Simulation summary

compound  symmetry  system  theory  remark  result
KSePTe  Cc, No. 9  -  r²SCAN  doubtful  average electron effective mass 1.69 m₀
Ga3AlP4  P-4m2  on the lattice of Ga3AlAs4  r²SCAN  -  average nearest-neighbor distance ⟨dNN⟩ 2.454 Å; ⟨d⟩ from the P site to its 4 NNs 2.455 Å
Al2NP  Pmc21  -  PET-OMat-S (machine-learned potential)  -  ΔHf -0.86 eV per atom
Cs₂CuAuCl₆  I4/mmm, No. 139  -  SOGGA11  -  atomic volume 45.4 Å^3/atom
Sc₂Ir₃Zn  P3̄m1, No. 164  -  LDA  -  atomic volume 14.8 Å^3/atom
BaCa  Cmmm  -  WC  -  ΔHf 0.02 eV per atom
TiRuIrSn  I4̄m2, No. 119  -  LAK  -  density of electronic states g(E) within roughly 0.2 eV on either side of the Fermi level 0.304 states/eV per atom; average electron speed at the Fermi level 5.911 10⁵ m/s
Ca₂Fe₂OS₂F₂  I4/mmm, No. 139  -  HSE06  -  atomic volume 15.2 Å^3/atom